First-principles data

TiCo₄Sn (F4̄3m) by DFT (r2SCAN) → magnetic polarization J 0.89 T, spin polarization at EF -97 %
Na(O2)4 (R-3m) by DFT (r2SCAN) → magnetic polarization J 0.26 T, spin polarization at EF -100 %
Pu₃Cl₃F₅ (P6̄2m) by DFT (r2SCAN) → magnetic polarization J 0.72 T, spin polarization at EF 100 %
UP₂Se₆ (P4₂/m) by r2SCAN+rVV10 → magnetic polarization J 0.092 T
La2YCo9 (R-3m) by DFT (r2SCAN) → magnetic polarization J 0.75 T, spin polarization at EF -51 %
V₆F₁₃ (P1̄) by r2SCAN+U → magnetic polarization J 0.22 T
KCeTe4 (P4/nbm) by r2SCAN+rVV10 → magnetic polarization J 0.056 T
Eu2I3Br (P3m1) by r2SCAN+rVV10 → magnetic polarization J 0.66 T